DFT results

With DFT-r2SCAN, we obtain for Zr6C3ON2 (No. 12) a N NQCC (absolute value) of 0.270 MHz and a maximum nitrogen nuclear quadrupole resonance (NQR) frequency of 0.238 MHz.

With r2SCAN+U, we obtain for BiCoF5 (C2/c) an average QTAIM atomic volume of Bi of 17.1 Å³, an average QTAIM atomic volume of Co of 9.5 Å³ and an average QTAIM atomic volume of F of 16.1 Å³.